Simulation summary

## RuO2 [P42/mnm], (001) slab, 6.2 Å thick film
PBEsol results
mean distance to the nearest neighbour: 1.855 Å
distance between the film's outermost nuclei: 4.527 Å
shortest distance between two atoms: 1.821 Å

## TlCuZrN2 [P-4m2], neutral missing Cu atom, 40-atom supercell
HSEsol results
calculated gap between filled and empty levels: 0.000 eV

## ZrTa2C3 [Immm], (001) slab, 14.5 Å thick film
r²SCAN results
density of states within about 0.2 eV of the Fermi level: 0.288 states/eV per atom

## Sc3InN4 [Cmmm], neutral missing Sc atom (site 2 of 2), 32-atom supercell
r²SCAN results
remark: doubtful: the moment doesn't fit the electron count, so bands are partly filled on this k-mesh
net spin moment of the cell: 2.862 μB
largest spin moment on one atom: 0.368 μB

## HfMoN2 [P3], neutral Mo vacancy (3-fold site), 36-atom cell, from the pure elements
PET-OMat-S (machine-learned potential) results
formation energy: 2.02 eV

## L12 Fe3Pt [Pm-3m], (111) surface, 6.4 Å film
PBEsol results
net magnetic moment: 2.21 μB/atom

## TaMoS2Se2 [P3m1], neutral missing Ta atom, 24-atom supercell
PBE+D3(BJ) results
remark: doubtful: the average over energy may be far from the value at the Fermi level itself, and can even change the other way
density of states within about 0.4 eV of the Fermi level: 0.256 states/eV per atom

## Na2Sb2Te3Se [Pm]
LDA results
volume: 28.3 Å³/atom